Computed values

1. Sr2VN3 (C2/c), (001) surface, 6.1 Å film: HSE06 hybrid DFT EA 1.56 eV